Simulation summary

PdNiGeSi (space group Pmn21, No. 31), sheared by +1.5% between the [100] and [010] axes by DFT (PBE) => mean distance to the nearest neighbour 2.389 Å, shortest distance from Si to its first shell of neighbours 2.352 Å, longest distance from Si to its first shell of neighbours 2.842 Å
VReSe4, sheet by r2SCAN meta-GGA => mean distance to the nearest neighbour 2.476 Å, height between the outermost atoms 3.226 Å, lattice constant a 3.270 Å, lattice constant b 5.695 Å, mean distance from the Se site to its 3 nearest neighbours 2.487 Å
SnGeSe2 (space group R-3m), +1% biaxial strain in the (0001) plane, other dimensions held by DFT (PBEsol) => mean distance to the nearest neighbour 2.860 Å, shortest distance from Sn to its first shell of neighbours 2.965 Å, longest distance from Sn to its first shell of neighbours 2.965 Å
rubidium aluminum oxide RbAlO2 (space group Fd-3m, No. 227), at the lattice parameters of CsAlO2 by DFT (PBEsol) => mean distance to the nearest neighbour 2.160 Å, mean distance from the Rb site to its 20 nearest neighbours 3.426 Å
strontium hafnium selenide SrHfSe6, freestanding sheet by DFT (PBEsol) => mean distance to the nearest neighbour 2.770 Å, height between the outermost atoms 8.679 Å, lattice constant a 3.857 Å, mean distance from the Se site to its first shell of neighbours 2.932 Å
tungsten rhenium selenide WReSe4, freestanding sheet by r2SCAN meta-GGA => mean distance to the nearest neighbour 2.513 Å, height between the outermost atoms 3.528 Å, lattice constant a 3.261 Å, lattice constant b 5.790 Å, mean distance from the Se site to its 3 nearest neighbours 2.537 Å
intermetallic Fe7Ni (space group P4/mmm, No. 123), sheared by +4.5% between the [110] and [001] axes by DFT (PBE) => mean distance to the nearest neighbour 2.408 Å, shortest distance from Fe to its first shell of neighbours 2.403 Å, longest distance from Fe to its first shell of neighbours 2.524 Å
Bi2Sb2Se3Te3 (space group Pm, No. 6), sheared by +3% between the [100] and [010] axes by PBE+D3(BJ) => mean distance to the nearest neighbour 2.938 Å, shortest distance from Te to its first shell of neighbours 2.967 Å, longest distance from Te to its first shell of neighbours 3.226 Å
RbLiTaNbO6 (space group R3, No. 146), at the lattice parameters of KLiTaNbO6 by DFT (PBEsol) => mean distance to the nearest neighbour 2.000 Å, mean distance from the Rb site to its 12 nearest neighbours 2.807 Å
Na4TiP2O9 (space group Cmme), +2% uniaxial strain along [001], other dimensions held by DFT (PBEsol) => mean distance to the nearest neighbour 1.782 Å, shortest distance from P to its first shell of neighbours 1.528 Å, longest distance from P to its first shell of neighbours 1.578 Å
ordered Sn0.25Si0.75 (space group R3, No. 146), at the lattice parameters of GeSi3 by DFT (PBEsol) => mean distance to the nearest neighbour 2.331 Å, mean distance from the Sn site to its 4 nearest neighbours 2.514 Å
PbSnSSe (space group Amm2, No. 38), -3% [100] uniaxial strain, lateral dimensions fixed by r2SCAN+rVV10 => mean distance to the nearest neighbour 2.708 Å, shortest distance from Se to its first shell of neighbours 2.646 Å, longest distance from Se to its first shell of neighbours 2.963 Å
ordered In0.5Ga0.5S, freestanding sheet, ε = +1% along the shortest lattice translation, zero transverse strain by DFT (PBE) => mean distance to the nearest neighbour 2.400 Å, height between the outermost atoms 4.966 Å, longest distance from Ga to its first shell of neighbours 2.658 Å
chromium nitride CrN (space group I4/mmm, No. 139), +2.4% biaxial strain parallel to (100), zero out-of-plane strain by DFT (PBEsol) => mean distance to the nearest neighbour 2.064 Å, shortest distance from N to its first shell of neighbours 2.064 Å, longest distance from N to its first shell of neighbours 2.078 Å
PbGe (space group F-43m), on the lattice of PbSn by DFT (PBE) => mean distance to the nearest neighbour 2.972 Å, mean distance from the Ge site to its 4 nearest neighbours 2.972 Å
In3GaSe3S (space group P3m1, No. 156), -4.5% biaxial strain parallel to (0001), zero out-of-plane strain by PBE+D3(BJ) => mean distance to the nearest neighbour 2.538 Å, shortest distance from Ga to its first shell of neighbours 2.470 Å, longest distance from Ga to its first shell of neighbours 2.591 Å
tantalum iridium oxide TaIrO4 (space group Cmmm, No. 65), at the lattice parameters of TaNbO4 by DFT (PBE) => mean distance to the nearest neighbour 2.040 Å, mean distance from the Ir site to its 6 nearest neighbours 2.082 Å
ordered Ba0.5Sr0.5F2 (space group Pmn21, No. 31), sheared by +3.6% between the [010] and [100] axes by DFT (PBE) => mean distance to the nearest neighbour 2.517 Å, shortest distance from Sr to its first shell of neighbours 2.456 Å, longest distance from Sr to its first shell of neighbours 2.716 Å
ordered Mg0.5Zn0.5O (space group P4/mmm, No. 123), +2% [100] uniaxial strain, lateral dimensions fixed by DFT-LDA => mean distance to the nearest neighbour 2.095 Å, shortest distance from Mg to its first shell of neighbours 2.095 Å, longest distance from Mg to its first shell of neighbours 2.121 Å
hafnium tantalum aluminum carbide HfTaAl3C4 (space group P-6m2, No. 187), at the lattice parameters of HfZrAl3C4 by DFT (PBEsol) => mean distance to the nearest neighbour 2.091 Å, mean distance from the Ta site to its 6 nearest neighbours 2.339 Å
intermetallic RuFe2Pt (space group P4/mmm, No. 123), +1% biaxial strain parallel to (001), zero out-of-plane strain by DFT (PBEsol) => mean distance to the nearest neighbour 2.609 Å, shortest distance from Fe to its first shell of neighbours 2.609 Å, longest distance from Fe to its first shell of neighbours 2.734 Å
CsCl-type LiAg (space group Pm-3m, No. 221), +2% [110] uniaxial strain, lateral dimensions fixed by DFT (PBEsol) => mean distance to the nearest neighbour 2.693 Å, shortest distance from Ag to its first shell of neighbours 2.693 Å, longest distance from Ag to its first shell of neighbours 2.729 Å
gallium aluminum antimonide Ga2AlSb3 (space group I-4m2, No. 119), sheared by +2.25% between the [110] and [001] axes by DFT (PBE) => mean distance to the nearest neighbour 2.684 Å, shortest distance from Sb to its first shell of neighbours 2.681 Å, longest distance from Sb to its first shell of neighbours 2.704 Å
Sn3STe2 (space group I4/mmm, No. 139), at the lattice parameters of Zn3STe2 by DFT (PBEsol) => mean distance to the nearest neighbour 2.647 Å, mean distance from the Sn site to its first shell of neighbours 2.749 Å